First-principles data

Calculations on RbTaF<sub>6</sub> (Fm-3m) (under uniaxial strain of +1% in the [001] direction) with GGA-PBEsol yield a theoretical bandgap energy of 6.65 eV.
Calculations on SrH2CdO2Cl2 (P3m1) with GGA-PBEsol yield a theoretical bandgap energy of 3.13 eV.
With RS-DDH, we obtain for MgCd<sub>2</sub>S<sub>3</sub> (P-3m1) (biaxial ε<sub>∥</sub> = +1.5%, (0001) plane) a theoretical bandgap energy of 1.96 eV.
With GGA-PBEsol, we obtain for MgPtZnIn (F-43m) a theoretical bandgap energy of 0.00 eV.